r²SCAN run on L12 Pt₃Zn (No. 221) finished: energy of formation = -0.4 eV per atom
r²SCAN run on Ca₃SbO (110) (No. 221) finished: surface energy = 0.4 J/m²
r²SCAN run on PbBO₃ (No. 148) finished: volume = 13 Å³ per atom
r2SCAN+rVV10 run on Bi6CuZr6S19Cl5 (P21/m) finished: net moment = 0.0 μB per atom
r2SCANh run on strontium tin arsenide (SrSnAs₂) (No. 43) finished: theoretical band gap = 1.5 eV
r²SCAN run on intermetallic NbAl₁₂ (No. 148) finished: net moment = 0.0 μB per atom
HSE06 run on Zn₄GeSiO₈ (No. 216) finished: theoretical band gap = 4.0 eV
RPBE run on NiAs-type cobalt arsenide (101̄1), slab: large finished: adsorption energy of H by RPBE = 0.26 eV, adsorption energy of S by RPBE = 0.04 eV, adsorption energy of H less that of S by RPBE = 0.21 eV
HSE06 run on magnesium indium tantalum oxide (Mg₂InTaO₆) (No. 146) finished: theoretical band gap = 5.5 eV
an optimally tuned hybrid (PBE-based) run on strontium tin oxide (Sr₃SnO) (No. 194) finished: tuned share of exact exchange at short range = 20.6 %, spread of the Wannier function that it's tuned on = 5.68 Å²
r²SCAN run on AgZn2InS4 (I-42m), (102) surface finished: surface energy = 0.5 J/m²
r2SCAN+rVV10 run on GaGe₂Te (No. 164) finished: net moment = 0.0 μB per atom